DFT results

* Al$_2$CGa (P6$_3$/mmc): GGA-PBEsol lowest optical phonon at the zone centre (negative if imaginary) 41.07 cm⁻¹